DFT results

| compound | system | method | remark | shortest bond length Cl-Ru (to the surface) [Å] | longest bond length Cl-Ru (to the surface) [Å] | height above the adsorbate-free surface's top heavy atom [Å] |
|---|---|---|---|---|---|---|
| Ru(0001), with a quarter layer of O in hcp hollows (2×2) | Cl atom (bonded to 3 Ru of the surface) of the adsorbed product of the step TiCl4 → TiCl3* + Cl*, coverage 0.99 per nm² | r2SCAN+rVV10 | the product may have lower forms | 2.43 | 2.53 | 0.8 |